When a Cu-for-Si substitution in quartz (silica) [P3<sub>2</sub>21, trigonal] (+1 charge state, S = 2, near-C2 symmetry) is calculated with PBEsol on HSE06 geometries (remark: a lower, rearranged state exists), the integrated spin density summed over all Cu sites is 0.99 electrons, the integrated spin density summed over all O sites is 3.01 electrons and the integrated spin density summed over all Si sites is 0.00 electrons.
When a Cu-for-Ti substitution in rutile titanium dioxide (charge state +2, total spin 5/2, approximate point group C1) is calculated with PBEsol on HSE06 geometries (remark: a lower, rearranged state exists; not a gapped ground state in this method), the integrated spin density summed over all Cu sites is 0.95 electrons, the integrated spin density summed over all O sites is 4.18 electrons and the integrated spin density summed over all Ti sites is -0.13 electrons.